First-principles data

We ran r²SCAN on AgAu6In2 (P42/mnm) and found that its bulk elastic modulus is 126 GPa.
We ran r²SCAN on V₂MnIr₃ (Cmmm, #65) and found that its bulk elastic modulus is 252 GPa.